First-principles data

Crystal & Space group & Case & Functional & Remark & Result \\
\hline
Au2CuSr & R-3m, rhombohedral & - & hybrid DFT (HSE06) & - & DOS within ~0.2 eV of E_F 0.226 states/eV per atom; mean Fermi speed 9.537 10⁵ m/s \\
(11-20) AsSSc2 surface & R-3m, rhombohedral & 7.5 Å thick & DFT (r2SCAN) & - & surface formation energy 1.30 J/m² \\
MoV & Pm-3m, cubic & - & DFT (PBEsol) & - & average volume per atom 14.0 Å³/atom \\
La2NiO6Ti & R-3, rhombohedral & neutral interstitial Li atom, 30 atoms per supercell & DFT (r2SCAN) & not the ground state & max. displacement of host atoms 0.645 angstrom \\
Au2Ge2ScY & P3m1, trigonal & - & hybrid DFT (HSE06) & - & computed band-gap energy 0.00 eV \\
As4BGa2In & R3m, rhombohedral & Zn replacing In, 1/4 substitution & r2SCAN+SOC & - & DOS within ~0.4 eV of E_F 0.100 states/eV per atom \\
Sc2S & P63/mmc & (10-10) surface, 11.9 Å film & DFT (r2SCAN) & - & DOS within ~0.2 eV of E_F 1.223 states/eV per atom \\
L12 Mn3Sb & Pm-3m & (111) surface, 8.7 Å film & rev-vdW-DF2 & - & computed band-gap energy 0.00 eV \\
CdS3SeZn3 & Pma2, orthorhombic & Al replacing Cd, 1/4 substitution & DFT (PBEsol) & - & computed largest spacing between adjacent energy levels near the Fermi level 1.463 eV; computed HOMO-LUMO gap 0.000 eV \\
Fe3Co3Ni & I4mm & - & DFT (PBEsol) & - & average volume per atom 10.9 Å³/atom \\
Hf3PtS8 & - & 2D form & hybrid DFT (HSE06) & - & computed largest spacing between adjacent energy levels near the Fermi level 2.047 eV; computed HOMO-LUMO gap 2.047 eV \\
TiNbCN & C2/m & Mn substituting for Ti (next to 5 C and 1 N), 1 in 12 & DFT (PBEsol) & - & substitution energy E_sub 3.20 eV \\